Relaxed structures from a DFT study of an N vacancy near the interface of Si3N4 on Si(111)

They can include metastable forms and reference structures, such as a clean host or a free molecule. Learned potentials proposed many of the starting structures, and made any amorphous part.

A periodic cell (H25N82Si172, charge +3), relaxed in r2SCAN:
279
Lattice="11.5491 0 0 0 13.3358 0 -0.9832 0.6514 26.3475" pbc="T T T"
Si 7.422 6.512 0.434
Si 11.133 6.696 0.442
Si 1.604 3.397 0.483
Si 3.603 6.938 0.557
Si 1.779 10.19 0.63
Si 3.477 0.191 0.75
Si 11.2 0.324 0.727
Si 5.261 3.613 0.679
Si 5.687 10.221 0.702
Si 9.313 10.248 0.914
Si 9.329 3.399 0.992
Si 7.477 0.189 1.144
Si 1.641 5.702 1.178
Si 11.318 9.012 1.248
Si 7.478 8.865 1.393
Si 5.45 5.777 1.522
Si 3.691 9.119 1.455
Si 1.569 12.409 1.499
Si 3.489 2.393 1.566
Si 7.255 2.486 1.62
Si 9.33 5.684 1.593
Si 5.458 12.417 1.558
Si 11.328 2.432 1.723
Si 9.427 12.428 1.804
Si 1.661 5.707 3.662
Si 11.323 9.026 3.707
Si 7.446 8.992 3.791
Si 3.628 9.068 3.813
Si 3.549 2.394 3.909
Si 9.345 5.731 3.927
Si 5.506 5.761 3.88
Si 1.623 12.403 3.867
Si 5.474 12.414 3.899
Si 7.373 2.427 3.958
Si 11.293 2.4 4.032
Si 9.419 12.4 4.086
Si 1.693 7.923 4.549
Si 3.566 4.636 4.63
Si 9.406 7.969 4.63
Si 3.569 11.283 4.642
Si 7.425 11.256 4.626
Si 5.477 1.292 4.737
Si 7.418 4.642 4.719
Si 11.319 4.656 4.671
Si 5.528 7.972 4.682
Si 11.336 11.217 4.701
Si 1.67 1.268 4.753
Si 9.33 1.315 4.772
Si 1.691 7.926 6.946
Si -0.262 4.637 7.04
Si 3.58 4.608 7.012
Si 5.516 7.964 7.032
Si 9.38 7.953 6.992
Si -0.229 11.274 7.042
Si 3.586 11.276 6.987
Si 7.417 11.28 7.002
Si 1.67 1.274 7.097
Si 5.489 1.281 7.087
Si 9.336 1.288 7.12
Si 7.437 4.626 7.057
Si 3.61 6.82 7.807
Si -0.229 6.863 7.806
Si 7.445 6.853 7.803
Si 1.697 10.152 7.774
Si 5.507 10.191 7.832
Si 9.371 10.179 7.754
Si 1.654 3.52 7.851
Si 5.527 3.52 7.86
Si 9.361 3.514 7.878
Si -0.255 13.514 7.876
Si 3.59 13.464 7.859
Si 7.404 13.496 7.893
Si 7.425 6.834 10.148
Si 1.702 10.184 10.108
Si 9.376 10.177 10.08
Si 1.638 3.518 10.217
Si 5.558 3.504 10.234
Si 9.341 3.488 10.247
Si 3.631 6.781 10.17
Si -0.228 6.864 10.165
Si 5.508 10.183 10.196
Si 3.588 13.44 10.205
Si -0.255 13.545 10.25
Si 7.384 13.486 10.279
Si 3.604 2.359 10.84
Si 9.372 5.75 10.893
Si 3.585 9.01 10.886
Si -0.22 9.123 10.867
Si 7.473 9.065 10.872
Si 9.367 12.374 10.903
Si 1.69 5.753 11.006
Si 1.66 12.372 11.028
Si -0.278 2.45 11.123
Si 5.562 5.718 11.097
Si 5.469 12.359 11.148
Si 7.439 2.361 11.165
Si 3.588 2.348 13.127
Si 9.379 5.812 13.206
Si 3.537 8.998 13.208
Si 7.456 9.082 13.189
Si -0.228 9.18 13.195
Si 9.367 12.372 13.212
Si 1.78 5.79 13.376
Si 1.619 12.418 13.412
Si -0.312 2.574 13.54
Si 5.617 5.701 13.524
Si 7.431 2.322 13.621
Si 5.396 12.306 13.581
Si 9.432 8.052 13.929
Si 5.533 8.03 14.016
Si 7.461 11.257 14.049
Si 1.658 1.382 14.058
Si 3.657 4.481 14.079
Si 1.596 8.018 14.142
Si -0.227 5.014 14.215
Si 3.413 11.071 14.229
Si -0.309 11.358 14.228
Si 9.483 1.121 14.268
Si 5.292 1.215 14.347
Si 7.657 4.658 14.339
H 7.653 11.052 15.518
N 9.802 8.208 15.64
N 3.542 3.908 15.685
N 5.6 8.505 15.701
N 1.915 1.521 15.767
H 7.089 2.152 15.781
N -0.511 5.816 15.836
N 3.227 10.28 15.849
N 9.776 13.694 15.834
N 1.222 8.201 15.93
N 8.106 4.806 16.03
H 9.495 9.09 16.042
N 4.747 1.245 16.071
H 6.389 8.14 16.229
Si 3.324 2.283 16.321
H 1.568 0.759 16.357
Si -0.348 7.527 16.379
Si 10.869 12.373 16.443
Si 9.732 4.973 16.639
Si 4.6 9.516 16.593
H -0.302 3.132 16.654
N 7.141 2.257 16.793
N 10.275 3.353 16.842
Si 2.067 9.418 16.829
Si 8.749 13.408 17.182
Si 7.112 3.945 17.258
Si 4.05 4.43 17.267
N 7.034 13.033 17.252
Si 5.926 1.17 17.369
N 5.653 4.659 17.49
H 3.423 7.532 17.459
H 8.21 7.843 17.509
H 3.557 12.406 17.479
N 0.653 12.898 17.517
H 2.035 5.479 17.624
N 9.655 11.909 17.572
N 3.545 8.54 17.693
N 5.321 10.525 17.716
N 3.255 2.931 17.892
N 2.97 5.604 18.002
N 1.079 10.268 17.965
Si 6.672 11.53 18.047
H 0.329 13.763 17.956
N 10.868 8.09 18.088
N 9.585 5.777 18.157
Si 9.653 2.706 18.287
N 9.402 1.032 18.438
Si 9.276 7.399 18.399
N 3.242 12.116 18.4
N 7.885 10.358 18.505
N 8.17 3.598 18.636
Si 1.574 11.876 18.59
H 10.121 5.362 18.913
N 5.117 1.458 19.001
Si 0.079 9.302 19.047
Si 9.273 11.229 19.081
H 0.158 3.521 19.155
Si 4.481 11.191 19.16
N 6.089 8.126 19.305
Si 4.404 8.429 19.315
Si 3.743 2.578 19.449
N -0.593 2.901 19.431
H 7.335 1.069 19.528
N 5.902 12.098 19.463
Si 7.332 9.258 19.64
Si 3.072 5.591 19.73
Si 8.699 0.669 19.942
H 1.606 1.774 19.889
N 8.442 7.777 19.969
N 10.37 10.178 19.962
N 3.683 7.159 20.113
Si 7.784 4.181 20.164
N 4.093 9.854 20.229
Si 5.595 13.62 20.153
N 4.051 4.181 20.261
N 6.592 5.415 20.266
N 1.519 11.96 20.339
N 8.601 12.324 20.266
Si 6.788 7.017 20.435
N 1.178 8.996 20.355
N 2.414 1.992 20.469
N 1.526 6.103 20.532
Si 2.183 7.686 20.844
H 9.03 7.879 20.806
N 9.278 4.524 20.928
Si 10.372 3.159 21.001
N 9.167 1.817 21.157
N 6.764 3.245 21.226
Si 5.497 4.417 21.214
N 7.169 9.94 21.175
N 4.367 12.972 21.223
Si 1.344 10.52 21.329
N 6.571 0.661 21.556
Si 2.755 12.544 21.558
Si 7.725 11.553 21.672
N 0.341 3.908 21.792
Si 10.208 10.118 21.753
Si 0.663 5.571 21.907
Si 7.605 1.971 21.97
Si 3.739 9.676 22.032
N 6.489 7.368 22.107
Si 2.033 1.985 22.184
N 2.718 10.971 22.294
N 2.73 8.27 22.372
Si 9.416 5.053 22.512
N 10.707 6.212 22.511
Si 6.577 8.989 22.517
N 0.14 10.472 22.485
Si 5.477 13.144 22.547
N 9.103 11.173 22.558
N 9.606 8.708 22.721
N 2.401 13.693 22.722
N 5.17 4.997 22.857
N 5.059 9.578 23.044
N 6.522 11.899 22.979
H 2.606 5.507 23.109
N 0.565 1.915 23.188
N 3.301 2.709 23.231
N 8.04 5.535 23.3
N 1.684 5.905 23.285
N 9.934 3.636 23.409
Si 6.436 6.129 23.365
Si 0.08 3.524 23.493
Si 10.48 7.492 23.627
N 7.789 1.922 23.669
Si 1.965 7.565 23.772
Si 8.894 9.931 23.756
Si 3.274 1.081 23.991
Si 4.365 3.864 23.986
N 7.276 9.539 24.05
N 4.941 13.917 23.983
N 0.417 8.237 24.113
Si 0.183 9.977 24.147
Si 5.941 10.671 24.052
Si 6.328 1.538 24.55
Si 9.098 2.688 24.582
Si 0.565 1.702 24.891
N 5.569 2.995 24.872
N 10.16 10.194 24.873
H 2.014 11.242 24.945
Si 8.339 5.724 24.981
H 3.895 8.016 24.965
N 6.714 6.471 25.136
N 9.672 6.893 25.11
N 0.624 3.487 25.164
H 6.259 3.672 25.198
N 2.955 7.687 25.171
N 1.128 10.856 25.247
H 4.938 12.267 25.206
H 3.331 5.58 25.305
H 10.114 11.13 25.262
N 2.147 0.986 25.363
N 10.325 1.481 25.357
N 3.846 4.71 25.376
N 5.062 11.265 25.369
N 8.517 4.059 25.594
H 7.648 13.341 25.59
H 8.126 11.287 25.828
N 7.035 0.766 25.855

A periodic cell (H25N82Si172, net moment 1 μB), relaxed in r2SCAN:
279
Lattice="11.5491 0 0 0 13.3358 0 -0.9832 0.6514 26.3475" pbc="T T T"
Si 1.598 3.395 0.51
Si 7.411 6.524 0.459
Si 11.131 6.702 0.47
Si 3.6 6.94 0.582
Si 11.208 0.325 0.748
Si 5.262 3.61 0.716
Si 1.771 10.198 0.657
Si 5.678 10.215 0.718
Si 3.484 0.192 0.768
Si 9.311 10.246 0.936
Si 9.331 3.398 0.997
Si 7.475 0.189 1.157
Si 1.628 5.7 1.188
Si 11.309 9.011 1.283
Si 7.464 8.864 1.4
Si 5.429 5.773 1.535
Si 3.671 9.117 1.464
Si 1.564 12.408 1.502
Si 3.474 2.387 1.579
Si 7.25 2.484 1.619
Si 9.31 5.678 1.59
Si 5.454 12.409 1.565
Si 11.308 2.427 1.734
Si 9.421 12.43 1.817
Si 1.661 5.703 3.68
Si 11.319 9.026 3.735
Si 7.443 8.991 3.808
Si 3.628 9.067 3.83
Si 3.547 2.393 3.927
Si 9.346 5.722 3.936
Si 5.505 5.758 3.899
Si 1.626 12.404 3.879
Si 5.477 12.409 3.912
Si 7.374 2.422 3.965
Si 11.295 2.397 4.049
Si 9.42 12.399 4.102
Si 3.56 4.628 4.634
Si 1.687 7.916 4.552
Si 9.396 7.957 4.629
Si 3.564 11.277 4.64
Si 7.42 11.25 4.626
Si 5.47 1.285 4.732
Si 7.412 4.632 4.717
Si 11.311 4.647 4.674
Si 5.519 7.964 4.685
Si 11.332 11.218 4.704
Si 1.662 1.262 4.757
Si 9.325 1.311 4.771
Si -0.254 4.632 7.049
Si 3.589 4.604 7.021
Si 1.697 7.92 6.955
Si 9.386 7.945 6.998
Si 5.522 7.958 7.041
Si 3.592 11.273 6.99
Si 7.425 11.274 7.009
Si 1.675 1.27 7.105
Si 5.496 1.277 7.089
Si 9.341 1.283 7.125
Si 7.444 4.619 7.062
Si -0.222 11.271 7.05
Si 9.373 10.169 7.744
Si 1.658 3.512 7.846
Si 3.61 6.81 7.802
Si 7.446 6.843 7.797
Si -0.228 6.854 7.801
Si 1.697 10.145 7.768
Si 5.507 10.182 7.823
Si 5.53 3.51 7.853
Si 9.362 3.505 7.871
Si -0.255 13.507 7.869
Si 3.591 13.458 7.85
Si 7.404 13.488 7.882
Si 7.44 6.826 10.147
Si 1.714 10.177 10.107
Si 9.39 10.168 10.075
Si 1.654 3.51 10.218
Si 5.573 3.498 10.232
Si 9.354 3.48 10.246
Si 3.644 6.774 10.17
Si -0.216 6.854 10.165
Si 5.522 10.176 10.192
Si 3.599 13.436 10.201
Si -0.244 13.537 10.248
Si 7.397 13.48 10.274
Si 3.616 2.35 10.828
Si 9.38 5.739 10.883
Si 3.593 9.001 10.871
Si -0.213 9.111 10.854
Si 7.481 9.055 10.857
Si 9.373 12.362 10.885
Si 1.699 5.742 10.995
Si 1.667 12.363 11.014
Si -0.268 2.439 11.108
Si 5.572 5.706 11.085
Si 5.477 12.349 11.133
Si 7.449 2.35 11.151
Si 3.607 2.344 13.12
Si 9.401 5.8 13.201
Si 3.554 8.991 13.196
Si 7.472 9.074 13.179
Si -0.213 9.163 13.187
Si 9.383 12.363 13.197
Si 1.797 5.776 13.373
Si 1.635 12.413 13.404
Si -0.295 2.557 13.531
Si 5.636 5.694 13.518
Si 7.45 2.316 13.615
Si 5.413 12.3 13.572
Si 9.44 8.037 13.918
Si 1.671 1.375 14.045
Si 5.546 8.019 14.003
Si 7.473 11.246 14.035
Si 3.67 4.476 14.069
Si 1.608 8.004 14.125
Si 9.489 1.107 14.249
Si -0.215 4.992 14.202
Si 3.423 11.064 14.211
Si -0.297 11.342 14.212
Si 5.306 1.205 14.334
Si 7.667 4.646 14.326
H 7.663 11.043 15.508
N 9.807 8.196 15.64
N 3.558 3.904 15.686
N 5.61 8.502 15.696
N 1.926 1.519 15.764
H 7.112 2.145 15.785
N -0.501 5.805 15.84
N 3.233 10.274 15.848
N 9.786 13.69 15.833
N 1.23 8.19 15.929
N 8.115 4.794 16.031
H 9.527 9.095 16.021
N 4.757 1.237 16.072
H 6.417 8.165 16.214
H 1.592 0.746 16.345
Si 3.337 2.278 16.312
Si -0.339 7.514 16.367
Si 10.873 12.36 16.424
H -0.301 3.113 16.645
Si 9.739 4.967 16.636
Si 4.607 9.512 16.583
N 7.154 2.249 16.799
Si 2.071 9.41 16.817
N 10.291 3.354 16.872
Si 8.763 13.408 17.179
Si 7.126 3.938 17.258
Si 4.062 4.42 17.265
N 7.047 13.03 17.257
Si 5.933 1.165 17.363
N 5.664 4.645 17.508
H 3.435 7.528 17.454
H 8.211 7.853 17.51
H 3.561 12.397 17.475
N 0.659 12.883 17.511
H 2.049 5.476 17.62
N 9.664 11.907 17.574
N 3.556 8.534 17.692
N 5.328 10.519 17.714
N 3.263 2.924 17.89
H 0.344 13.755 17.941
N 2.982 5.594 18.006
N 1.09 10.256 17.967
Si 6.679 11.526 18.042
N -0.675 8.084 18.088
N 9.578 5.776 18.155
Si 9.666 2.703 18.309
N 9.412 1.028 18.446
Si 9.281 7.399 18.391
N 3.247 12.11 18.398
N 7.891 10.353 18.508
N 8.179 3.591 18.648
Si 1.578 11.866 18.584
H 10.099 5.358 18.92
N 5.122 1.453 19.003
Si 0.085 9.295 19.046
Si 9.28 11.227 19.079
H 0.154 3.519 19.198
Si 4.487 11.184 19.155
N 6.095 8.119 19.31
Si 4.41 8.424 19.311
Si 3.75 2.574 19.447
H 7.337 1.063 19.525
N -0.592 2.891 19.469
N 5.907 12.093 19.46
Si 7.339 9.252 19.64
Si 3.078 5.585 19.733
Si 8.698 0.665 19.943
H 1.609 1.782 19.89
N 8.448 7.773 19.969
N 10.377 10.174 19.962
N 3.687 7.155 20.114
Si 7.789 4.175 20.173
N 4.098 9.849 20.225
Si 5.597 13.614 20.151
N 4.058 4.178 20.266
N 6.598 5.411 20.275
N 1.523 11.955 20.335
N 8.604 12.32 20.266
Si 6.795 7.013 20.442
N 1.182 8.99 20.358
N 2.42 1.992 20.471
N 1.533 6.098 20.54
Si 2.189 7.681 20.85
H 9.038 7.878 20.805
N 9.28 4.526 20.938
Si 10.368 3.152 21.041
N 9.16 1.808 21.163
N 6.767 3.241 21.236
Si 5.501 4.416 21.227
N 7.171 9.935 21.173
N 4.369 12.962 21.218
Si 1.347 10.516 21.33
N 6.57 0.656 21.555
Si 2.757 12.543 21.557
Si 7.727 11.547 21.672
N 0.357 3.907 21.807
Si 10.214 10.111 21.757
Si 0.673 5.57 21.923
Si 7.604 1.962 21.98
Si 3.744 9.674 22.032
N 6.495 7.365 22.111
Si 2.036 1.988 22.191
N 2.723 10.969 22.29
N 2.738 8.269 22.374
Si 9.416 5.053 22.525
N -0.836 6.207 22.525
Si 6.58 8.986 22.519
N 0.144 10.472 22.487
Si 5.476 13.139 22.547
N 9.106 11.167 22.554
N 9.612 8.704 22.72
N 2.405 13.692 22.719
N 5.173 4.999 22.864
N 5.065 9.58 23.039
N 6.524 11.895 22.976
H 2.618 5.511 23.122
N 0.57 1.91 23.195
N 3.307 2.706 23.232
N 8.047 5.54 23.313
N 1.696 5.912 23.29
N 9.934 3.61 23.383
Si 6.442 6.129 23.385
Si 0.085 3.518 23.508
Si 10.484 7.491 23.643
N 7.797 1.901 23.673
Si 1.976 7.57 23.786
Si 8.898 9.927 23.758
Si 3.271 1.077 24.001
Si 4.37 3.859 24.001
N 7.279 9.538 24.045
N 4.939 13.912 23.977
N 0.425 8.24 24.105
Si 5.942 10.669 24.06
Si 0.189 9.98 24.158
Si 6.333 1.523 24.558
Si 9.107 2.677 24.59
Si 0.566 1.7 24.906
N 5.582 2.985 24.856
N 10.162 10.183 24.866
Si 8.341 5.728 25.006
H 3.911 7.977 24.987
H 2.016 11.233 24.973
N 6.714 6.475 25.143
N 9.675 6.9 25.118
N 0.618 3.487 25.171
H 6.26 3.655 25.217
N 2.957 7.687 25.181
H 4.946 12.261 25.221
H 3.319 5.551 25.328
N 1.119 10.862 25.258
H 10.108 11.089 25.314
N 2.151 0.984 25.367
N 10.327 1.474 25.356
N 3.855 4.694 25.392
N 5.055 11.256 25.369
N 8.528 4.053 25.586
H 7.652 13.327 25.608
H 8.133 11.276 25.841
N 7.027 0.747 25.86

A periodic cell (H25N82Si172, charge -1), relaxed in r2SCAN:
279
Lattice="11.5491 0 0 0 13.3358 0 -0.9832 0.6514 26.3475" pbc="T T T"
Si 1.591 3.397 0.515
Si 7.402 6.527 0.462
Si 11.127 6.708 0.477
Si 3.593 6.942 0.588
Si 5.257 3.613 0.723
Si 1.766 10.201 0.665
Si 5.674 10.214 0.721
Si 3.482 0.195 0.772
Si 11.204 0.328 0.753
Si 9.306 10.25 0.943
Si 9.325 3.397 0.998
Si 7.47 0.191 1.163
Si 1.621 5.701 1.192
Si 11.305 9.012 1.294
Si 7.461 8.866 1.404
Si 5.423 5.776 1.54
Si 3.666 9.12 1.468
Si 1.562 12.412 1.506
Si 3.468 2.389 1.583
Si 7.244 2.486 1.623
Si 9.303 5.679 1.588
Si 5.451 12.409 1.568
Si 11.303 2.429 1.737
Si 9.418 12.435 1.82
Si 1.656 5.702 3.682
Si 11.313 9.026 3.74
Si 7.438 8.991 3.811
Si 3.623 9.068 3.834
Si 3.542 2.394 3.93
Si 9.342 5.721 3.935
Si 5.5 5.759 3.903
Si 1.623 12.406 3.883
Si 5.473 12.409 3.916
Si 7.369 2.423 3.968
Si 11.289 2.399 4.053
Si 9.415 12.4 4.106
Si 3.558 4.628 4.634
Si 1.683 7.914 4.551
Si 9.393 7.956 4.628
Si 7.418 11.248 4.625
Si 3.561 11.276 4.64
Si 5.466 1.284 4.732
Si 7.41 4.632 4.716
Si 11.308 4.647 4.674
Si 5.516 7.964 4.686
Si 11.329 11.218 4.703
Si 1.658 1.263 4.756
Si 9.321 1.311 4.772
Si -0.253 4.629 7.05
Si 3.592 4.6 7.02
Si 1.697 7.917 6.954
Si 9.386 7.942 6.997
Si 5.522 7.956 7.042
Si 3.592 11.271 6.99
Si 7.427 11.272 7.01
Si 1.675 1.268 7.105
Si 5.495 1.276 7.09
Si 9.34 1.281 7.125
Si 7.445 4.617 7.061
Si -0.221 11.271 7.05
Si 9.376 10.165 7.741
Si 1.661 3.51 7.844
Si 5.533 3.507 7.85
Si 3.611 6.806 7.798
Si 7.449 6.84 7.795
Si -0.227 6.852 7.798
Si 1.699 10.141 7.763
Si 5.51 10.179 7.82
Si 3.591 13.455 7.847
Si 9.364 3.502 7.869
Si -0.254 13.505 7.864
Si 7.404 13.485 7.879
Si 7.446 6.82 10.145
Si 1.719 10.172 10.103
Si 9.395 10.162 10.073
Si 1.661 3.505 10.215
Si 5.58 3.492 10.229
Si 9.36 3.474 10.245
Si -0.211 6.849 10.163
Si 3.65 6.766 10.166
Si 5.528 10.172 10.189
Si 3.603 13.43 10.198
Si -0.24 13.533 10.245
Si 7.401 13.475 10.272
Si 3.624 2.344 10.821
Si -0.205 9.105 10.849
Si 9.387 5.732 10.877
Si 3.6 8.994 10.862
Si 7.488 9.048 10.851
Si 9.378 12.356 10.878
Si 1.707 5.736 10.989
Si 1.672 12.357 11.007
Si 7.457 2.345 11.147
Si -0.259 2.433 11.103
Si 5.58 5.699 11.079
Si 5.483 12.343 11.127
Si 3.616 2.337 13.113
Si 9.41 5.792 13.195
Si 3.562 8.983 13.188
Si 7.48 9.067 13.172
Si -0.206 9.155 13.181
Si 9.39 12.355 13.19
Si 1.806 5.769 13.367
Si 1.642 12.408 13.397
Si -0.287 2.548 13.524
Si 5.646 5.688 13.511
Si 7.46 2.309 13.609
Si 5.421 12.292 13.565
Si 9.447 8.028 13.911
Si 1.681 1.369 14.037
Si 5.554 8.012 13.997
Si 7.482 11.238 14.029
Si 3.681 4.47 14.061
Si 1.616 7.997 14.117
Si 9.497 1.099 14.241
Si -0.206 4.986 14.198
Si 3.43 11.057 14.202
Si -0.289 11.336 14.205
Si 5.315 1.197 14.327
Si 7.676 4.639 14.319
H 7.675 11.037 15.503
N 9.813 8.187 15.638
N 3.568 3.9 15.683
N 5.615 8.499 15.692
N 1.934 1.515 15.759
H 7.12 2.145 15.784
N -0.492 5.8 15.843
N 3.239 10.271 15.847
N 9.794 13.687 15.832
N 1.237 8.185 15.928
N 8.123 4.789 16.029
H 9.536 9.09 16.013
N 4.764 1.232 16.071
H 6.423 8.163 16.209
H 1.605 0.739 16.337
Si 3.345 2.274 16.305
Si -0.332 7.509 16.362
Si 10.879 12.354 16.417
H -0.296 3.108 16.645
Si 9.746 4.965 16.634
Si 4.613 9.509 16.577
N 7.159 2.247 16.799
Si 2.077 9.407 16.811
N 10.299 3.354 16.881
Si 8.772 13.407 17.177
Si 7.132 3.937 17.256
Si 4.069 4.416 17.261
N 7.054 13.029 17.258
Si 5.938 1.163 17.359
N 5.67 4.642 17.512
H 3.443 7.526 17.45
H 8.215 7.858 17.51
H 3.564 12.394 17.473
N 0.665 12.877 17.507
H 2.054 5.476 17.615
N 9.671 11.905 17.574
N 3.563 8.531 17.69
N 5.334 10.516 17.711
N 3.268 2.92 17.886
H 0.354 13.753 17.932
N 2.986 5.589 18.004
N 1.097 10.252 17.966
Si 6.684 11.525 18.039
N -0.67 8.083 18.087
N 9.578 5.775 18.153
Si 9.671 2.702 18.315
N 9.416 1.026 18.447
Si 9.286 7.399 18.387
N 3.251 12.108 18.396
N 7.896 10.352 18.508
N 8.183 3.59 18.65
Si 1.582 11.863 18.581
H 10.097 5.359 18.92
N 5.126 1.451 19.002
Si 0.089 9.294 19.044
Si 9.285 11.227 19.078
H 0.156 3.515 19.212
Si 4.491 11.181 19.15
N 6.099 8.117 19.309
Si 4.413 8.421 19.308
Si 3.753 2.573 19.444
H 7.338 1.061 19.522
N -0.591 2.888 19.48
N 5.91 12.091 19.457
Si 7.342 9.251 19.639
Si 3.08 5.584 19.731
Si 8.698 0.664 19.942
H 1.614 1.775 19.889
N 8.452 7.773 19.967
N 10.381 10.174 19.962
N 3.689 7.154 20.112
Si 5.598 13.611 20.149
Si 7.791 4.174 20.174
N 4.101 9.847 20.223
N 4.06 4.177 20.265
N 6.599 5.411 20.275
N 1.525 11.953 20.333
N 8.605 12.319 20.265
Si 6.799 7.012 20.443
N 1.183 8.989 20.359
N 2.422 1.993 20.469
N 1.535 6.097 20.54
Si 2.192 7.68 20.85
H 9.042 7.878 20.803
N 9.28 4.527 20.941
Si 10.366 3.151 21.053
N 9.158 1.806 21.164
N 6.767 3.24 21.236
Si 5.502 4.416 21.228
N 7.172 9.935 21.171
N 4.371 12.961 21.216
Si 1.348 10.516 21.33
N 6.571 0.654 21.553
Si 2.758 12.543 21.555
Si 7.727 11.547 21.671
N 0.361 3.908 21.811
Si 10.216 10.112 21.757
Si 0.675 5.57 21.926
Si 7.602 1.96 21.982
Si 3.746 9.673 22.03
N 6.497 7.365 22.11
Si 2.034 1.991 22.191
N 2.725 10.968 22.287
N 2.742 8.269 22.373
Si 9.415 5.055 22.528
N -0.834 6.207 22.529
Si 6.581 8.987 22.518
N 0.146 10.475 22.487
Si 5.476 13.139 22.547
N 9.106 11.167 22.552
N 9.613 8.705 22.718
N 2.405 13.693 22.715
N 5.171 5.001 22.863
N 5.066 9.58 23.037
N 6.522 11.894 22.975
H 2.622 5.515 23.122
N 0.568 1.908 23.195
N 3.305 2.708 23.229
N 8.047 5.542 23.318
N 1.7 5.916 23.29
N 9.932 3.603 23.376
Si 6.442 6.13 23.389
Si 0.084 3.517 23.511
Si 10.484 7.493 23.646
N 7.795 1.897 23.674
Si 1.978 7.573 23.788
Si 8.898 9.928 23.758
Si 3.268 1.078 24.002
Si 4.367 3.862 24.002
N 7.28 9.538 24.042
N 4.937 13.914 23.973
N 0.427 8.244 24.1
Si 5.941 10.669 24.061
Si 0.19 9.983 24.161
Si 6.331 1.523 24.559
Si 9.105 2.675 24.592
N 5.581 2.986 24.85
Si 0.562 1.7 24.909
N 10.161 10.181 24.863
Si 8.339 5.733 25.015
H 3.912 7.97 24.996
H 2.018 11.229 24.983
N 6.709 6.478 25.141
N 9.674 6.906 25.119
N 0.613 3.488 25.171
H 6.254 3.656 25.221
N 2.954 7.691 25.184
H 4.955 12.262 25.227
H 3.306 5.544 25.332
N 1.115 10.866 25.262
H 10.104 11.075 25.333
N 2.148 0.986 25.366
N 10.324 1.473 25.355
N 3.852 4.693 25.393
N 5.052 11.256 25.368
N 8.528 4.053 25.584
H 7.652 13.333 25.615
H 8.128 11.275 25.844
N 7.018 0.746 25.862
